DFT results

* initially clean Ir(111) after adsorption of 5.2 Br atoms per nm², 0.76 nm² cell: r2SCAN+rVV10 (remark: from a provisional projection) initial mean ICOHP of intact Ir–Ir backbonds, surface Ir later bonded to 1 added Br -1.53 eV, ⟨ICOHP⟩ of intact Ir–Ir backbonds, after modification, surface Ir with 1 added Br -1.48 eV